First-principles data

r2SCAN+rVV10 run on amorphous HfO2 surface with an F coverage of 6.7 nm⁻², etch step *HfF5 + HF(g) → *HfF5-F + H (on 1 O) (HF splitting its H-F bond), at a site where one Hf atom starts bonded to F at 1.89, F at 2.06, F at 2.09, F at 2.15, F at 2.16, O at 1.96 Å, 1.19 nm² cell (remark: not checked against measurements; one patch of a glass that a learned potential made; one site of one small amorphous model; the surface is metastable, as it has a lower form) finished: energy barrier from the adsorbed state = 0.23 eV, transition state energy with respect to the separated reactants = -0.33 eV, E_a,rev = 0.25 eV
RPBE//r2SCAN+rVV10 run on α-cristobalite SiO2(101) slab with 4.9 single Si–OH groups per square nanometer of surface, reaction O-H* + Si(OMe)4 + MeNH2 → O-Si(OMe)3* + MeOH + MeNH2 (first ligand exchange), cell area 1.63 nm² (remark: r2SCAN+rVV10 missed its lab check on barriers) finished: reaction barrier with respect to the adsorbed initial state = 0.62 eV, TS energy relative to isolated reactants = 0.49 eV, reverse barrier from the adsorbed products = 1.17 eV, overall energy barrier including desorption (largest rise from any state to a subsequent one) = 0.62 eV
RPBE//r2SCAN+rVV10 run on otherwise bare AlSb(110), reaction H* + H* → H2(g) (recombinative desorption) at two top atoms that face each other across a trough (Al-H and Sb-H), 1.61 nm² supercell (remark: r2SCAN+rVV10 missed its lab check on barriers) finished: activation energy = 0.56 eV, reverse barrier from the adsorbed products = 1.02 eV
HSE06-D3(BJ)//r2SCAN+rVV10 with a CCSD(T) cluster correction run on β-Si3N4(0001) (NH2: 6.0/nm², NH: 6.0/nm²), reaction N-H* + SiH3Cl → N-SiH3* + HCl (first ligand exchange), cell area 1.50 nm² (remark: r2SCAN+rVV10 missed its lab check on barriers) finished: ΔE‡, largest minimum-to-saddle rise = 0.68 eV, TS energy relative to isolated reactants = 0.14 eV, reverse barrier from an intermediate = 0.43 eV, overall energy barrier including desorption (largest rise from any state to a subsequent one) = 0.68 eV
r2SCAN+rVV10 run on Rh(111) surface, no adsorbates or surface termination groups, reaction MoOCl4 → MoOCl3* + Cl* (dissociative adsorption), 0.99 nm² supercell (remark: this method missed its lab check on barriers; no saddle was found; r2SCAN+rVV10's magnetism here may be an artefact; the barrier from the intact adsorbed state is unknown) finished: activation energy from the start of the reaction path = 0.00 eV
RPBE//r2SCAN+rVV10 run on otherwise hydrogen-terminated Si(001)-2×1 surface, reaction Ga(CH3)2* + H* → GaCH3* + CH4(g) (elimination from an adsorbed fragment; the group's CH3 leaves with the other site's H) at the two atoms of one dimer (Ge-Ga(CH3)2 and Ge-H), cell area 2.36 nm² (remark: not checked against measurements) finished: activation energy = 1.80 eV, reverse barrier from the adsorbed products = 1.43 eV
RPBE//r2SCAN+rVV10 run on hydroxylated monoclinic ZrO2(-111) with 4.5 bridging OH/nm², reaction O-H* + O-Hf(NMe2)3* → (O)2Hf(NMe2)2* + HNMe2 (later ligand exchange; following O-H* + Hf(NMe2)4 → O-Hf(NMe2)3* + HNMe2; the grafted Hf is bonded to two O of the surface), 1.33 nm² supercell (remark: r2SCAN+rVV10 missed its lab check on barriers; may be largely strain) finished: energy barrier from a local minimum to a saddle point, largest along the path = 0.89 eV, reverse barrier (largest rise from a minimum to a saddle) = 1.07 eV
rev-vdW-DF2//r2SCAN+rVV10 run on Si(100)-(2×1) fully covered by NH2–Si–Si–H dimers, all oriented the same way within the row, etch step (*Si)2(*SiH)Si(NH2) + HCl(g) → (*Si)2SiCl(NH2) + *SiH2 (HCl breaking the Si-Si dimer bond), cell area 1.18 nm² (remark: r2SCAN+rVV10 missed its lab check on barriers; a higher saddle may lie on the way; a proton is already shared or passed in the adsorbed state) finished: activation energy E_a with respect to the adsorbed reactant state = 1.43 eV
HSE06-D3(BJ)//r2SCAN+rVV10 with a ωB97M-V cluster correction run on H-terminated 4H-SiC(0001) (one H per surface Si atom), etch step (*C)3Si• + BCl3(g) → (*C)3SiCl + BCl2(g) (the dangling bond taking Cl from BCl3), cell area 0.98 nm² (remark: r2SCAN+rVV10 missed its lab check on barriers; on the hexagonally stacked one of this polytype's two terraces; semilocal DFT tends to lower or remove radicals' barriers) finished: activation energy E_a with respect to the adsorbed reactant state = 0.71 eV, TS energy relative to isolated reactants = 0.34 eV, reverse barrier from the adsorbed products = 0.55 eV, overall energy barrier (largest increase from any state to a subsequent one, including desorption) = 0.71 eV
r2SCAN on r2SCAN+rVV10 geometries run on Y2Si2O7 in non-crystalline form, reaction Si-O + HF → Si-F + H-O of one molecule with one Si-O bond, arithmetic mean across 2 typical bonds (remark: barely checked against measurements; a learned potential made the glass; probably about 0.2 eV too low, to judge by coupled cluster on molecules; the search is unsure in glasses with a metal; many such bonds gave no path; at some sites a higher saddle may lie on the way; at some sites it includes the molecule's move from another atom, where it may react more easily; at some sites the H passes by way of another atom) finished: E_act with respect to the molecule's most favorable state next to the bond = 1.31 eV
RPBE//r2SCAN+rVV10 run on H:GaP(001)-2×2, reaction Ga(CH3)3(g) + H* → Ga(CH3)2* + CH4(g) (exchange with a surface group; the molecule's C atom bonds to the surface group's H atom, and the rest of the molecule stays on the surface) at a surface P atom, one H per dimer, 1.18 nm² cell (remark: not checked against measurements) finished: energy barrier measured from the adsorbed state = 0.74 eV, E_TS relative to separated reactants = 0.86 eV, overall energy barrier including desorption (largest rise from any state to a later one) = 0.86 eV
RPBE//r2SCAN+rVV10 run on Br-Ge(100) surface (2×1, 1 Br on each dimer atom), etch step (*Ge)2(*GeBr)GeBr + H2O(g) + H2O(g) → (*Ge)2(*GeBr)Ge(OH) + HBr(g) + H2O(g) (H2O replacing Br, with a second H2O as the proton's relay), cell area 1.28 nm² (remark: r2SCAN+rVV10 missed its lab check on barriers; the saddle may be that of another motion) finished: activation energy E_a with respect to the adsorbed reactant state = 0.85 eV, TS energy relative to isolated reactants = 1.22 eV, reverse barrier from the adsorbed products = 0.73 eV, overall energy barrier (largest increase from any state to a subsequent one, including desorption) = 1.22 eV
RPBE//r2SCAN+rVV10 run on α-AlF3(01-12) at its sixfold-coordinated site, ligand transfer F* + HBr → Br* + HF, which hands Br to a top Al atom (originally bonded to 6 F), 1.92 nm² supercell (remark: r2SCAN+rVV10 missed its lab check on barriers; a higher saddle may lie on the way; a lower path may exist) finished: energy barrier from the adsorbed state = 1.08 eV, transition state energy with respect to the separated reactants = 0.83 eV, reverse barrier from the adsorbed products = 1.18 eV, overall barrier including desorption (largest rise from any state to a later one) = 1.08 eV
RPBE//r2SCAN+rVV10 run on hydroxylated α-Al2O3(0001) surface bearing 15.3 bridging OH per nm², reaction O-H* + Al2Me6 → O-Al2Me5* + CH4 (first ligand exchange), cell area 1.37 nm² (remark: r2SCAN+rVV10 missed its lab check on barriers; a lower path may exist) finished: reaction barrier with respect to the adsorbed initial state = 1.01 eV, TS energy relative to isolated reactants = 1.20 eV, reverse barrier, largest rise from a minimum to a saddle = 2.24 eV, overall energy barrier including desorption (largest rise from any state to a subsequent one) = 1.20 eV
RPBE//r2SCAN+rVV10 run on InN (0001) surface, 2×2, In adatoms, otherwise adsorbate-free, reaction N2H4(g) → N2H3* + H* (dissociative adsorption; N2H3 goes to the In rest atom and H to the In adatom) at an adatom and the nearest rest atom (bare In and bare In), 1.30 nm² supercell (remark: r2SCAN+rVV10 missed its lab check on barriers; a structure isn't fully relaxed; its electronic state is in doubt; the surface has already gained unpaired spins) finished: energy barrier measured from the adsorbed state = 1.37 eV
r2SCAN+rVV10 run on clean (001) facet of monoclinic WO3, reaction H2O → OH* + H* (dissociative adsorption), 1.08 nm² supercell (remark: this method missed its lab check on barriers) finished: energy barrier measured from the adsorbed state = 1.20 eV, E_TS relative to separated reactants = -0.04 eV, reverse reaction barrier = 0.09 eV, overall kinetic barrier (largest cumulative energy climb between any state and a later one) = 1.20 eV
r2SCAN+rVV10 run on Ru(10-10) at zero adsorbate coverage, etch step SF6(g) → 2 F (each on 2 Ru) + SF4 (on 1 Ru), where the SF4 is held only through its F, with no bond from its S to the surface (SF6 breaking its S-F bond), 0.92 nm² supercell (remark: not checked against measurements; its electronic state is in doubt; r2SCAN+rVV10's magnetism here may be an artefact) finished: energy barrier from the adsorbed state = 0.14 eV, overall barrier height, max(E_j − E_i) for state j after state i = 0.14 eV
r2SCAN+rVV10 run on clean AlN(10-10), etch step CCl4(g) → CCl3 (on 2 Al) + Cl (on 1 Al), where the CCl3 is held only through its Cl, with no bond from its C to the surface (CCl4 breaking its C-Cl bond), cell area 0.93 nm² (remark: not checked against measurements) finished: activation energy E_a with respect to the adsorbed reactant state = 0.26 eV, TS energy relative to isolated reactants = -0.70 eV
rev-vdW-DF2 on r2SCAN+rVV10 geometries run on hydrogenated amorphous silicon, with 10% H (modelled as H12Si108), reaction Si-H + HBr → Si-Br + H2 of one molecule with one Si-H bond, mean over 2 typical bonds (remark: barely checked against measurements; a learned potential made the glass; probably about 0.2 eV too low, to judge by coupled cluster on molecules; the molecule may have easier ways to react) finished: E_act with respect to the molecule's most favorable state next to the bond = -0.02 eV
r2SCAN+rVV10 run on ZnSnO3 in non-crystalline form, reaction Zn-O + H2O → Zn-OH + H-O of one molecule with one Zn-O bond, for one 2.06 Å bond taken as typical, with O (coordinated to 3 Zn and 1 Sn, at 86°, 109° and 118° to the bond) displaced from the attacked Zn (4-fold coordinated by O) (remark: barely checked against measurements; a learned potential made the glass; other bonds change too; probably about 0.2 eV too low, to judge by coupled cluster on molecules; the search is unsure in glasses with a metal; includes the molecule's move from another atom, where it may react more easily) finished: E_act with respect to the molecule's most favorable state next to the bond = 0.27 eV
rev-vdW-DF2//r2SCAN+rVV10 run on bare Pt(111), reaction WF6 → WF5* + F* (dissociative adsorption), 1.07 nm² cell (remark: r2SCAN+rVV10 missed its lab check on barriers; a higher saddle may lie on the way; its electronic state is in doubt) finished: energy barrier measured from the adsorbed state = 1.22 eV, E_TS relative to separated reactants = 0.97 eV, reverse reaction barrier = 0.13 eV, overall kinetic barrier (largest cumulative energy climb between any state and a later one) = 1.22 eV
RPBE//r2SCAN+rVV10 run on adsorbate-free GaN(10-10), reaction N2H4(g) → NH2* + NH2* (dissociative adsorption; NH2 goes to the Ga atom and NH2 to the N atom) at two bonded surface atoms (bare Ga and bare N), 1.32 nm² supercell (remark: r2SCAN+rVV10 missed its lab check on barriers; its electronic state is in doubt) finished: energy barrier measured from the adsorbed state = 2.88 eV, E_TS relative to separated reactants = 1.65 eV, reverse reaction barrier = 2.84 eV
PBE0-D3(BJ) on r2SCAN+rVV10 geometries run on Ta3N5 in non-crystalline form, reaction Ta-N + NH3 → Ta-NH2 + H-N of one molecule with one Ta-N bond, at the bond with the lowest TS energy found (remark: barely checked against measurements; a learned potential made the glass; probably about 0.2 eV too low, to judge by coupled cluster on molecules; the search is unsure in glasses with a metal; the molecule may have easier ways to react; the attacked bond doesn't fully break; includes the molecule's move from another atom, where it may react more easily) finished: E_act with respect to the molecule's most favorable state next to the bond = 0.57 eV
RPBE//r2SCAN+rVV10 run on a-InGaZnO4 (6.9 OH/nm²), reaction O-H* + In(NMe2)3 → O-In(NMe2)2* + HNMe2 (first ligand exchange), cell area 1.16 nm² (remark: r2SCAN+rVV10 missed its lab check on barriers; a barrierless path may exist; a higher saddle may lie on the way; a lower path may exist; one patch of a glass that a learned potential made) finished: reaction barrier with respect to the adsorbed initial state = 0.48 eV, TS energy relative to isolated reactants = 0.40 eV, reverse barrier from the adsorbed products = 0.03 eV